CrAl4 in I4/m, (100) surface, 9.7 Å film by PBEsol+DMFT => largest lasting moment of a d shell in the paramagnet 2.507 μB, largest instantaneous moment of a d shell 3.042 μB
AuGa5Te8 in C2, No. 5, Br replacing Te (Br_Te) (site 2 of 4), 1-in-16 replacement by N12 (remark: doubtful) => substitution energy 0.0 eV
Nb2Ru, (001) surface slab, about 10 Å thick, with vanadium in place of the outermost niobium by r2SCAN => calculated band gap 0.0 eV
ScTaN2 in P6_3/mmc, No. 194 by MACE-MPA-0 (machine-learned potential) => volume 11 Å³ per atom
MgCd2SSe2 in Immm by r2SCAN => calculated band gap 0.7 eV
RhCo3Al4 in P4/mmm, No. 123, Ni replacing Rh (Ni_Rh), 1-in-4 replacement by LDA (remark: doubtful: it includes the strain energy of another functional's geometry) => substitution energy 1.0 eV
MoPt2SiGe2 in Pmc2_1, No. 26, neutral interstitial C (C_i), 24-atom supercell by PBEsol => density of states within about 0.4 eV of the Fermi level 0.284 states/eV per atom
(1 0 0) V5Al3 surface in I4/mmm, No. 139, film 9.1 angstroms in thickness by PET-OMAD-S (machine-learned potential) => surface energy 2.0 J/m²
TlIn3Sc4O8 in Pm, No. 6 by HSE06 => formation energy -2.4 eV per atom
Sc2GeTe in P6_3/mmc, No. 194 by r2SCAN => density of states within about 0.4 eV of the Fermi level 0.189 states/eV per atom
HgZn3S3Te in P3m1, No. 156, P replacing S (P_S) (next to 3 Hg and 1 Zn), 1-in-12 replacement by r2SCAN (remark: doubtful: the moment doesn't fit the electron count, so bands are partly filled on this k-mesh) => net spin moment of the cell 0.556 μB, largest spin moment on one atom 0.063 μB
Hf3Zr4TiN8 in R-3m, No. 166 by HSE06 => density of states within about 0.4 eV of the Fermi level 0.283 states/eV per atom